r2SCAN gives a free-standing 1.9 nm thick (110) film of RuAl in Pm-3m (9 atomic layers, with 7.9 F atoms/nm² adsorbed in an ordered layer on the top face, 300 K, current along [1-10]) (remark: not checked against measurements) a ballistic conductance per unit width for a Fermi level shift of -0.2 eV of 22.9 G₀/nm, a ballistic conductance per unit width for a Fermi level shift of -0.1 eV of 21.3 G₀/nm, a ballistic conductance per unit width for a Fermi level shift of +0.1 eV of 18.3 G₀/nm and a ballistic conductance per unit width for a Fermi level shift of +0.2 eV of 16.0 G₀/nm. PBEsol + non-self-consistent spin-orbit coupling on rescaled r2SCAN geometries gives an unsupported 0.68-nm-thick nanosheet with (110) faces, made of Ir in Fm-3m, cubic (5-layer slab at 300 K, current in the [001] direction) (remark: not checked against measurements; functionals differ widely on its moments) a ballistic conductance per unit width for a Fermi level shift of -0.2 eV of 9.19 G₀/nm, a ballistic conductance per unit width for a Fermi level shift of -0.1 eV of 9.29 G₀/nm, a ballistic conductance per unit width for a Fermi level shift of +0.1 eV of 10.0 G₀/nm and a ballistic conductance per unit width for a Fermi level shift of +0.2 eV of 9.53 G₀/nm. RPBE on rescaled r2SCAN geometries gives an unsupported 1.17-nm-thick nanosheet with (001) faces, made of molybdenum silicide (MoSi2) in I4/mmm, tetragonal (9-atomic-layer slab, both surfaces Si-terminated, unrelaxed spacing of 1.29 Å to the subsurface Mo layer, ordered O adlayer (9.7 atoms/nm²) on the top surface, T = 300 K, transport along [010]) (remark: not checked against measurements; partly reconstructed from the ideal cut) a ballistic conductance per unit width of 3.71 G₀/nm, a specific ballistic conductance Gb/A of 0.243 ×10¹⁵ S/m², a per-area ballistic conductance ratio (G/A)/(G/A)_bulk of 2.18, a conductivity ratio σ/σ_bulk assuming equal, constant relaxation times of 1.57 and a ballistic conductance normalized to the clean-film value in the same crystallographic direction of 1.02. PBEsol + non-self-consistent spin-orbit coupling on rescaled r2SCAN geometries gives an unsupported 1.78-nm-thick nanosheet with (11-20) faces, made of molybdenum phosphide (MoP) in P-6m2, hexagonal (11-layer slab at 300 K, current in the [0001] direction) (remark: not checked against measurements; functionals differ widely on its moments) a ballistic conductance per unit width for a Fermi level shift of -0.2 eV of 11.2 G₀/nm, a ballistic conductance per unit width for a Fermi level shift of -0.1 eV of 10.7 G₀/nm, a ballistic conductance per unit width for a Fermi level shift of +0.1 eV of 13.0 G₀/nm and a ballistic conductance per unit width for a Fermi level shift of +0.2 eV of 13.2 G₀/nm. r2SCAN gives an unsupported 1.7-nm-thick nanosheet with (001) faces, made of titanium silicide (TiSi2) in Fddd, orthorhombic (a shortest and c longest, 8 atomic planes, 5.1 ordered O adatoms per nm² on the top side, I ∥ [1-10] at 300 K) (remark: not checked against measurements) a ballistic conductance per unit width of 9.52 G₀/nm, a specific ballistic conductance Gb/A of 0.433 ×10¹⁵ S/m², a per-area ballistic conductance ratio (G/A)/(G/A)_bulk of 0.695, a conductivity ratio σ/σ_bulk assuming equal, constant relaxation times of 0.451 and a ballistic conductance normalized to the clean-film value in the same crystallographic direction of 0.929. RPBE on rescaled r2SCAN geometries predicts that a free-standing 1.84 nm thick (110) film of CuAl2 in I4/mcm (17 atomic layers, both faces Al-terminated and cut 1.35 Å above the next Al layer, with 4.9 F atoms/nm² adsorbed in an ordered layer on the top face, 300 K, current along [001]) (remark: not checked against measurements) has a ballistic conductance per unit width of 15.4 G₀/nm, a specific ballistic conductance Gb/A of 0.637 ×10¹⁵ S/m², a per-area ballistic conductance ratio (G/A)/(G/A)_bulk of 0.564, a conductivity ratio σ/σ_bulk assuming equal, constant relaxation times of 0.367 and a ballistic conductance normalized to the clean-film value in the same crystallographic direction of 0.736. PBEsol on rescaled r2SCAN geometries predicts that a free-standing 4.04 nm thick (110) film of W in Im-3m (18 atomic layers, 300 K, current along [1-1-1]) (remark: not checked against measurements) has a ballistic conductance per unit width for a Fermi level shift of -0.2 eV of 47.8 G₀/nm, a ballistic conductance per unit width for a Fermi level shift of -0.1 eV of 48.0 G₀/nm, a ballistic conductance per unit width for a Fermi level shift of +0.1 eV of 55.6 G₀/nm and a ballistic conductance per unit width for a Fermi level shift of +0.2 eV of 60.9 G₀/nm. PBEsol on rescaled r2SCAN geometries predicts that an unsupported 1.15-nm-thick nanosheet with (100) faces, made of zirconium nitride (ZrN) in Fm-3m, cubic (5-layer slab at 300 K, current in the [011] direction) (remark: not checked against measurements) has a ballistic conductance per unit width for a Fermi level shift of -0.2 eV of 14.7 G₀/nm, a ballistic conductance per unit width for a Fermi level shift of -0.1 eV of 15.2 G₀/nm, a ballistic conductance per unit width for a Fermi level shift of +0.1 eV of 15.6 G₀/nm and a ballistic conductance per unit width for a Fermi level shift of +0.2 eV of 15.6 G₀/nm. r2SCAN gives an unsupported 0.75-nm-thick nanosheet with (110) faces, made of cobalt silicide (CoSi2) in Fm-3m, cubic (4 atomic layers thick, top surface covered by an ordered chlorine overlayer at 5 atoms nm⁻², T = 300 K, current ∥ [1-10]) (remark: not checked against measurements) a ballistic conductance per unit width for a Fermi level shift of -0.2 eV of 5.10 G₀/nm, a ballistic conductance per unit width for a Fermi level shift of -0.1 eV of 5.20 G₀/nm, a ballistic conductance per unit width for a Fermi level shift of +0.1 eV of 5.22 G₀/nm and a ballistic conductance per unit width for a Fermi level shift of +0.2 eV of 4.88 G₀/nm. PBEsol on rescaled r2SCAN geometries gives an unsupported 1.07-nm-thick nanosheet with (0001) faces, made of Ru in P6_3/mmc, hexagonal (5 atomic layers thick, top surface covered by an ordered chlorine overlayer at 7.9 atoms nm⁻², T = 300 K, current ∥ [11-20]) (remark: not checked against measurements; the adsorbed atoms are so close that they probably repel and overlap) a ballistic conductance per unit width of 18.9 G₀/nm, a specific ballistic conductance Gb/A of 1.38 ×10¹⁵ S/m², a per-area ballistic conductance ratio (G/A)/(G/A)_bulk of 0.938, a conductivity ratio σ/σ_bulk assuming equal, constant relaxation times of 0.658 and a ballistic conductance normalized to the clean-film value in the same crystallographic direction of 0.763. PBEsol + non-self-consistent spin-orbit coupling on rescaled r2SCAN geometries predicts that an unsupported 0.78-nm-thick nanosheet with (001) faces, made of tungsten silicide (WSi2) in I4/mmm, tetragonal (6 atomic planes, Si termination top and bottom, bulk-truncated d12(Si–W) = 1.29 Å, 300 K, I ∥ [110]) (remark: not checked against measurements) has a ballistic conductance per unit width for a Fermi level shift of -0.2 eV of 5.87 G₀/nm, a ballistic conductance per unit width for a Fermi level shift of -0.1 eV of 4.76 G₀/nm, a ballistic conductance per unit width for a Fermi level shift of +0.1 eV of 6.39 G₀/nm and a ballistic conductance per unit width for a Fermi level shift of +0.2 eV of 6.45 G₀/nm. r2SCAN on rescaled PBEsol geometries gives an unsupported 1.2-nm-thick nanosheet with (110) faces, made of Co-Al compound CoAl in Pm-3m, cubic (6 atomic layers thick, top surface covered by an ordered hydrogen overlayer at 8.9 atoms nm⁻², T = 300 K, current ∥ [001]) (remark: not checked against measurements) a ballistic conductance per unit width for a Fermi level shift of -0.2 eV of 10.7 G₀/nm, a ballistic conductance per unit width for a Fermi level shift of -0.1 eV of 10.9 G₀/nm, a ballistic conductance per unit width for a Fermi level shift of +0.1 eV of 7.73 G₀/nm and a ballistic conductance per unit width for a Fermi level shift of +0.2 eV of 7.57 G₀/nm. PBEsol + non-self-consistent spin-orbit coupling on rescaled r2SCAN geometries gives an unsupported 1.12-nm-thick nanosheet with (110) faces, made of Mo in Im-3m, cubic (5-layer slab at 300 K, current in the [1-1-1] direction) (remark: not checked against measurements) a ballistic conductance per unit width of 20.0 G₀/nm, a specific ballistic conductance Gb/A of 1.40 ×10¹⁵ S/m², a per-area ballistic conductance ratio (G/A)/(G/A)_bulk of 1.10 and a conductivity ratio σ/σ_bulk assuming equal, constant relaxation times of 0.906. RPBE on rescaled r2SCAN geometries gives an unsupported 1.79-nm-thick nanosheet with (100) faces, made of nickel silicide (NiSi2) in Fm-3m, cubic (13 atomic layers thick, Si-terminated top and bottom, current in the [001] direction at 300 K) (remark: not checked against measurements) a ballistic conductance per unit width of 15.9 G₀/nm, a specific ballistic conductance Gb/A of 0.673 ×10¹⁵ S/m², a per-area ballistic conductance ratio (G/A)/(G/A)_bulk of 1.18 and a conductivity ratio σ/σ_bulk assuming equal, constant relaxation times of 1.11. RPBE on rescaled r2SCAN geometries predicts that a free-standing 1.1 nm thick (100) film of CoSi in P213 (20 atomic layers, both faces Co/Si-terminated and cut 0.87 Å above the next Co/Si layer, with 5.2 H atoms/nm² adsorbed in an ordered layer on the top face, 300 K, current along the less conductive in-plane <100> axis) (remark: not checked against measurements; functionals differ widely on its moments) has a ballistic conductance per unit width of 3.42 G₀/nm, a specific ballistic conductance Gb/A of 0.238 ×10¹⁵ S/m², a per-area ballistic conductance ratio (G/A)/(G/A)_bulk of 3.16, a conductivity ratio σ/σ_bulk assuming equal, constant relaxation times of 2.38, a percentage of ballistic conductance carried by majority-spin electrons of 53 % and a ballistic conductance normalized to the clean-film value in the same crystallographic direction of 0.857. RPBE on rescaled r2SCAN geometries gives an unsupported 0.82-nm-thick nanosheet with (110) faces, made of ruthenium silicide (RuSi) in Pm-3m, cubic (4-layer slab at 300 K, current in the [1-10] direction) (remark: not checked against measurements) a ballistic conductance per unit width for a Fermi level shift of -0.2 eV of 6.75 G₀/nm, a ballistic conductance per unit width for a Fermi level shift of -0.1 eV of 6.80 G₀/nm, a ballistic conductance per unit width for a Fermi level shift of +0.1 eV of 6.20 G₀/nm and a ballistic conductance per unit width for a Fermi level shift of +0.2 eV of 5.81 G₀/nm. PBEsol on rescaled r2SCAN geometries predicts that an unsupported 1.8-nm-thick nanosheet with (111) faces, made of Rh-Al compound RhAl in Pm-3m, cubic (21 atomic layers thick, Al-terminated top and bottom, current in the [1-21] direction at 300 K) (remark: not checked against measurements) has a ballistic conductance per unit width of 10.6 G₀/nm, a specific ballistic conductance Gb/A of 0.455 ×10¹⁵ S/m², a per-area ballistic conductance ratio (G/A)/(G/A)_bulk of 1.04 and a conductivity ratio σ/σ_bulk assuming equal, constant relaxation times of 0.788. RPBE on rescaled r2SCAN geometries gives an unsupported 1.05-nm-thick nanosheet with (100) faces, made of Ir-Al compound IrAl in Pm-3m, cubic (7 atomic layers thick, Al-terminated top and bottom, current in the [011] direction at 300 K) (remark: not checked against measurements) a ballistic conductance per unit width of 6.56 G₀/nm, a specific ballistic conductance Gb/A of 0.479 ×10¹⁵ S/m², a per-area ballistic conductance ratio (G/A)/(G/A)_bulk of 1.49, a conductivity ratio σ/σ_bulk assuming equal, constant relaxation times of 1.09 and a percentage of ballistic conductance carried by majority-spin electrons of 64 %. r2SCAN gives a free-standing 0.19 nm thick (100) film of Mo3Al in Pm-3n (1 atomic layer, both faces Al/Mo-terminated, 300 K, current along the more conductive in-plane <100> axis) (remark: not checked against measurements; magnetic here, unlike the bulk, perhaps spuriously; functionals differ widely on its moments) a ballistic conductance per unit width of 4.59 G₀/nm, a specific ballistic conductance Gb/A of 1.92 ×10¹⁵ S/m², a per-area ballistic conductance ratio (G/A)/(G/A)_bulk of 3.33, a conductivity ratio σ/σ_bulk assuming equal, constant relaxation times of 6.97 and a relative contribution of the higher-conductance spin channel to the ballistic conductance of 50 %. r2SCAN gives an unsupported 1.1-nm-thick nanosheet with (111) faces, made of Rh in Fm-3m, cubic (5 atomic layers thick, top surface covered by an ordered nitrogen overlayer at 8 atoms nm⁻², T = 300 K, current ∥ [10-1]) (remark: not checked against measurements; magnetic here, unlike the bulk, perhaps spuriously; functionals differ widely on its moments; the adsorbed layer is unstable against desorbing as molecules) a ballistic conductance per unit width for a Fermi level shift of -0.2 eV of 21.7 G₀/nm, a ballistic conductance per unit width for a Fermi level shift of -0.1 eV of 21.8 G₀/nm, a ballistic conductance per unit width for a Fermi level shift of +0.1 eV of 20.7 G₀/nm and a ballistic conductance per unit width for a Fermi level shift of +0.2 eV of 20.3 G₀/nm. PBEsol on rescaled r2SCAN geometries predicts that an unsupported 0.72-nm-thick nanosheet with (100) faces, made of Ni-Al compound NiAl in Pm-3m, cubic (conduction along [010] at 300 K, ordered array of 6.1 fluorine adatoms per nm² on the upper face of 5 atomic layers ending in aluminum on both sides) (remark: not checked against measurements) has a ballistic conductance per unit width of 7.41 G₀/nm, a specific ballistic conductance Gb/A of 0.803 ×10¹⁵ S/m², a per-area ballistic conductance ratio (G/A)/(G/A)_bulk of 0.807 and a conductivity ratio σ/σ_bulk assuming equal, constant relaxation times of 0.873. RPBE on rescaled r2SCAN geometries gives a free-standing 0.43 nm thick (0001) film of TaN in P-6m2 (3 atomic layers, both faces Ta-terminated, 300 K, current along [11-20]) (remark: not checked against measurements; functionals differ widely on its moments) a ballistic conductance per unit width of 7.37 G₀/nm, a specific ballistic conductance Gb/A of 1.31 ×10¹⁵ S/m², a per-area ballistic conductance ratio (G/A)/(G/A)_bulk of 31.6, a conductivity ratio σ/σ_bulk assuming equal, constant relaxation times of 25.9 and a percentage of ballistic conductance carried by majority-spin electrons of 33 %. PBEsol on rescaled r2SCAN geometries predicts that an unsupported 0.52-nm-thick nanosheet with (100) faces, made of niobium arsenide (NbAs) in I4_1md, tetragonal (3-layer slab at 300 K, current in the [001] direction) (remark: not checked against measurements) has a ballistic conductance per unit width for a Fermi level shift of -0.2 eV of 1.57 G₀/nm, a ballistic conductance per unit width for a Fermi level shift of -0.1 eV of 1.80 G₀/nm, a ballistic conductance per unit width for a Fermi level shift of +0.1 eV of 1.48 G₀/nm and a ballistic conductance per unit width for a Fermi level shift of +0.2 eV of 1.55 G₀/nm. RPBE on rescaled r2SCAN geometries gives an unsupported 0.21-nm-thick nanosheet with (100) faces, made of Cu-Al compound Cu3Al in Pmmn, orthorhombic (axis convention: a shorter than b, atomic layers: 1, temperature: 300 K, transport direction: [001]) (remark: not checked against measurements) a ballistic conductance per unit width of 3.98 G₀/nm, a specific ballistic conductance Gb/A of 1.44 ×10¹⁵ S/m², a per-area ballistic conductance ratio (G/A)/(G/A)_bulk of 1.54 and a conductivity ratio σ/σ_bulk assuming equal, constant relaxation times of 1.83. RPBE on rescaled r2SCAN geometries gives an unsupported 0.51-nm-thick nanosheet with (100) faces, made of nickel silicide (NiSi) in Pnma, orthorhombic (8 atomic planes, Si termination top and bottom, bulk-truncated d12(Si–Ni) = 0.87 Å, 300 K, I ∥ [010]) (remark: not checked against measurements) a ballistic conductance per unit width of 5.95 G₀/nm, a specific ballistic conductance Gb/A of 0.887 ×10¹⁵ S/m², a per-area ballistic conductance ratio (G/A)/(G/A)_bulk of 1.58 and a conductivity ratio σ/σ_bulk assuming equal, constant relaxation times of 1.14. RPBE on rescaled r2SCAN geometries gives a free-standing 0.65 nm thick (0001) film of Os in P63/mmc (3 atomic layers, 300 K, current along [11-20]) (remark: not checked against measurements) a ballistic conductance per unit width for a Fermi level shift of -0.2 eV of 10.0 G₀/nm, a ballistic conductance per unit width for a Fermi level shift of -0.1 eV of 11.5 G₀/nm, a ballistic conductance per unit width for a Fermi level shift of +0.1 eV of 12.6 G₀/nm and a ballistic conductance per unit width for a Fermi level shift of +0.2 eV of 12.8 G₀/nm. r2SCAN gives a free-standing 1.45 nm thick (111) film of Cu in Fm-3m (7 atomic layers, 300 K, current along [10-1]) (remark: not checked against measurements) a ballistic conductance per unit width for a Fermi level shift of -0.2 eV of 21.8 G₀/nm, a ballistic conductance per unit width for a Fermi level shift of -0.1 eV of 22.2 G₀/nm, a ballistic conductance per unit width for a Fermi level shift of +0.1 eV of 22.7 G₀/nm and a ballistic conductance per unit width for a Fermi level shift of +0.2 eV of 22.6 G₀/nm. r2SCAN gives a free-standing 0.79 nm thick (001) film of Mo2N in I41/amd (12 atomic layers, 300 K, current along the less conductive in-plane <100> axis) (remark: not checked against measurements) a ballistic conductance per unit width of 3.98 G₀/nm, a specific ballistic conductance Gb/A of 0.389 ×10¹⁵ S/m², a per-area ballistic conductance ratio (G/A)/(G/A)_bulk of 0.422 and a conductivity ratio σ/σ_bulk assuming equal, constant relaxation times of 0.321. PBEsol + non-self-consistent spin-orbit coupling on rescaled r2SCAN geometries predicts that a free-standing 0.55 nm thick (0001) film of Pd2Si in P-62m (3 atomic layers, both faces Pd/Si-terminated and cut 1.75 Å above the next Pd/Si layer, 300 K, current along [11-20]) (remark: not checked against measurements) has a ballistic conductance per unit width for a Fermi level shift of -0.2 eV of 2.63 G₀/nm, a ballistic conductance per unit width for a Fermi level shift of -0.1 eV of 3.37 G₀/nm, a ballistic conductance per unit width for a Fermi level shift of +0.1 eV of 6.34 G₀/nm and a ballistic conductance per unit width for a Fermi level shift of +0.2 eV of 6.22 G₀/nm. RPBE on rescaled r2SCAN geometries gives a free-standing 0.48 nm thick (111) film of Au in Fm-3m (2 atomic layers, 300 K, current along [10-1]) (remark: not checked against measurements) a ballistic conductance per unit width for a Fermi level shift of -0.2 eV of 5.48 G₀/nm, a ballistic conductance per unit width for a Fermi level shift of -0.1 eV of 5.83 G₀/nm, a ballistic conductance per unit width for a Fermi level shift of +0.1 eV of 6.05 G₀/nm and a ballistic conductance per unit width for a Fermi level shift of +0.2 eV of 6.05 G₀/nm. PBEsol + non-self-consistent spin-orbit coupling on rescaled r2SCAN geometries gives an unsupported 0.71-nm-thick nanosheet with (111) faces, made of Ag in Fm-3m, cubic (3-layer slab at 300 K, current in the [1-21] direction) (remark: not checked against measurements) a ballistic conductance per unit width of 8.28 G₀/nm, a specific ballistic conductance Gb/A of 0.914 ×10¹⁵ S/m², a per-area ballistic conductance ratio (G/A)/(G/A)_bulk of 1.03 and a conductivity ratio σ/σ_bulk assuming equal, constant relaxation times of 1.00. r2SCAN predicts that a free-standing 0.48 nm thick (111) film of Ta in Im-3m (5 atomic layers, 300 K, current along [1-21]) (remark: not checked against measurements; magnetic here, unlike the bulk, perhaps spuriously; functionals differ widely on its moments) has a ballistic conductance per unit width for a Fermi level shift of -0.2 eV of 3.63 G₀/nm, a ballistic conductance per unit width for a Fermi level shift of -0.1 eV of 3.04 G₀/nm, a ballistic conductance per unit width for a Fermi level shift of +0.1 eV of 3.92 G₀/nm and a ballistic conductance per unit width for a Fermi level shift of +0.2 eV of 3.62 G₀/nm.